HfTiTa2Se2Te6 [P1]
functional: HSE06+D3(BJ)
theoretical band gap: 0.00 eV

TlCdCrI6 [P312, No. 149]
functional: rMS-RPBEl
remark: doubtful: it includes the strain energy of another functional's geometry
formation energy: -0.48 eV per atom

YRuZn4 [F-43m]
functional: MS2
volume: 15.1 Å³ per atom

Rb3Cs3Cd6AsP5 [P31m, No. 157], under uniaxial strain of -0.75% in the [1-100] direction
functional: PET-OMAD-S (machine-learned potential)
energy relative to the unstrained cell: 0.331 meV/atom
uniaxial stress, positive in tension: -0.513 GPa